| crystal | space group | case | functional | remark | result |
|---|---|---|---|---|---|
| α-cristobalite SiO2(101) slab terminated by 4.9 single Si–OH groups per nm² of surface | - | etch step (*CH2)Si(CH3)3 + HF(g) → *CH3 + SiF(CH3)3(g) (HF breaking the last Si-C back bond), 1.63 nm² surface cell | r2SCAN+rVV10 | so low a frequency is only rough | lower bound on the transition state's imaginary frequency 71 cm-1 |
| amorphous In-Ga-Zn oxide (In:Ga:Zn = 1:3:6) | - | O atom (bonded to 1 In, 2 Ga and 1 Zn; 3.01 Å from the defect) at an O vacancy holding one H (charge +1; as H on metal; the missing O was bonded to 2 Ga and 2 Zn; nearest metals Zn at 1.8 Å, Ga at 1.9 Å, Ga at 2.4 Å, Zn at 2.4 Å and Ga at 3.5 Å) | HSE06 on r2SCAN geometries | such values missed their lab check; a learned potential made the glass | quadrupole coupling C_Q of ¹⁷O -1.70 MHz |
| Nb | Im-3m | free-standing 1.17 nm thick (110) film, 5 atomic layers, with 6.4 H atoms/nm² adsorbed in an ordered layer on the top face, 300 K, current along [1-1-1], by projection on atomic spheres | r²SCAN | - | share of the ballistic conductance (on the adsorbed H) 0.1 %; share of the ballistic conductance (layer 1 from the top) 19.5 %; share of the ballistic conductance (layer 2 from the top) 17.7 %; share of the ballistic conductance (layer 3 from the top) 22.0 %; share of the ballistic conductance (layer 4 from the top) 17.9 %; share of the ballistic conductance (layer 5 from the top) 22.8 % |
| hydroxylated α-Al2O3(1-102) surface with 4.1 terminal and 4.1 bridging OH groups per nm² | - | band of the antisymmetric deformation of CH3 bonded to Si (6 modes per cell) at the reacting site after the step O-H* + SiMe3(NMe2) → O-SiMe3* + HNMe2, cell area 1.2 nm² | GGA-PBEsol | such values missed their lab check in r2SCAN+rVV10; the product may have lower forms | harmonic wavenumber (intensity-weighted mean) 1392 cm-1 |
| an O vacancy near the interface of SiO2 on relaxed Si0.25Ge0.75(001) | - | 0.1 Å into the Si0.25Ge0.75 from interface 1, total charge 0, reaction: Si-Si + HF → Si-F + H-Si | HSE06 + transition-state theory with a kT/h prefactor | one path at one site in one model; an end point may not be fully relaxed; not checked against measurements | log10 of the zero-point-corrected forward rate per second (at 125 °C) -9.5; log10 of the zero-point-corrected forward rate per second (at 400 °C) -0.1; log10 of the zero-point-corrected reverse rate per second (at 125 °C) -8.8; log10 of the zero-point-corrected reverse rate per second (at 400 °C) 0.3 |
| monoclinic ZrO2 | - | Al_Zr–N_O complex, charge +3, spin 1/2, on the O site with 3 Zr at a mean 2.09 Å, about C1 symmetry, nucleus: Zr with 7 O at 2.07 to 2.31 Å, 3.23 Å from the atom with the most spin | PBEsol on HSE06 geometries | - | quadrupole coupling eQVzz/h of ⁹¹Zr -44.7 MHz; net spin on the atom (in its Voronoi cell) 0.015 electrons |
| MeCp-precovered Rh(111) (1.9 ligands/nm²) with adsorbed HCOO | - | surface cell area 1.57 nm² | rev-vdW-DF2 | - | shortest bond from adsorbate O to surface Rh 2.13 Å; longest O-C bond length within the adsorbate 1.27 Å; C-H bond length within the adsorbate 1.11 Å |
| amorphous Ga-Zn oxide (Ga:Zn = 2:1) | - | O atom (bonded to 3 Ga; 3.29 Å from the defect) at an O vacancy (charge 0; the missing O was bonded to 2 Ga and 1 Zn; nearest metals Ga at 1.4 Å, Zn at 1.7 Å, Ga at 1.8 Å, Zn at 3.3 Å and Ga at 3.5 Å) | HSE06 on r2SCAN geometries | such values missed their lab check; a learned potential made the glass | quadrupole coupling C_Q of ¹⁷O 5.25 MHz |
| the reaction Si2H6* → SiH3SiH2* + H* on Si-terminated C54-TiSi2(111) precovered with 1.7 C6H6 per nm² | - | 1.82 nm² cell | rev-vdW-DF2 | this method missed its lab check on clean surfaces' barriers; an adsorbed state may be short-lived; it may split as it lands | activation barrier from the adsorbed reactant 0.12 eV |
| aqueous conversion of [Ru(HO2)2(H2O)4]²⁺ (octahedral, triplet, ligand bound by 2 O, protonated at O ×2) to [Ru(HO2)2(H2O)4]²⁺ (octahedral, singlet, ligand bound by 2 O, protonated at O ×2) | - | ligand, in any protonation state: peroxide | r2SCAN-D4/SMD//B3LYP-D4 with no outer waters | not checked against measurements; a ligand is largely a radical, so the oxidation state is only formal | standard Gibbs energy change at 25 °C -25.9 kJ/mol |
| zinc-blende SiGe | - | point defect Cr_i, an ordered alloy, charge +1, spin 5/2, about Td symmetry, nucleus: Ge with 4 Si at 2.40 to 2.46 Å and 1 Cr at 2.82 Å, 2.82 Å from the atom with the most spin, mean of 6 alike | r2SCAN on HSE06 geometries | - | net spin on the atom (in its Voronoi cell) 0.051 electrons |
| hafnium zirconium oxide (HfZrO4) | #7 | C_O–W_Hf complex, polar orthorhombic phase, Hf and Zr in alternate (001) planes, charge -1, spin 1/2, on the O site with 1 Hf and 2 Zr at a mean 2.11 Å, about C1 symmetry, nucleus: W with 1 C at 1.79 Å and 5 O at 2.02 to 2.35 Å, part of the defect and with the most spin | PBEsol on HSE06 geometries | - | net spin on the atom (in its Voronoi cell) 0.701 electrons |
| Zn2SnO4 (P4122) with 12.5% of the Sn sites occupied by Mo (1.5×10²¹ cm⁻³) | - | periodic dopants in charge state q = 0, undoped lattice parameters from r2SCAN, w/o SOC | r²SCAN | not checked against measurements | computed mean energy of the majority-spin Mo d level in the gap (above the valence band edge) 1.79 eV; computed bottom of the majority-spin Mo d level in the gap (above the valence band edge) 1.68 eV; computed top of the majority-spin Mo d level in the gap (above the valence band edge) 1.89 eV; filling of the majority-spin Mo d level in the gap 100 %; share on Mo of the majority-spin Mo d level in the gap 73 % |
| amorphous oxide with a metal composition of In:Ga:Zn = 1:1:2 | - | H atom (neighbours Zn at 1.64 Å (which has 3 O), Zn at 1.84 Å (4 O); nearest O at 2.31 and 2.56 Å) at an O vacancy with one H 3.6 Å away (charge 0; as H on metal; the missing O was bonded to 1 In, 1 Ga and 2 Zn; the metals nearest to the vacant site are In at 2.0 Å, In at 2.0 Å, Zn at 2.1 Å, Ga at 2.6 Å and Zn at 3.3 Å) | LAK on r2SCAN geometries | not checked against measurements; a learned potential made the glass; it may ionize in a larger cell; this form is never the stable one in HSE06 | isotropic ¹H hyperfine coupling 11.3 MHz; principal ¹H hyperfine value (smallest in size) 10.4 MHz; principal ¹H hyperfine value (middle in size) 10.9 MHz; principal ¹H hyperfine value (largest in size) 12.6 MHz |
| beta-Ga2O3 | - | F_O–Ti_Ga complex, charge +1, spin 1/2, on the O site with 3 Ga at a mean 1.91 Å and the Ga site with 6 O at a mean 2.00 Å, about C1 symmetry, nucleus: Ga with 4 O at 1.83 to 1.86 Å, 3.34 Å from the atom with the most spin | r2SCAN on HSE06 geometries | the sign means little, as η is near 1 | quadrupole coupling eQVzz/h of ⁶⁹Ga 15.4 MHz |
| [Mo(OH)4(H2O)2](aq) + C2H5NO2 ⇌ [Mo(C2H4NO2)(OH)3(H2O)](aq) + 2 H2O | - | ligand, in any protonation state: glycinate | ωB97M-V/C-PCM//B3LYP-D4 with no outer waters | not checked against measurements, and ωB97M-V/SMD's mean absolute error on binding constants is 9.3 log units | log10 of the equilibrium constant at 25 °C 11.6 |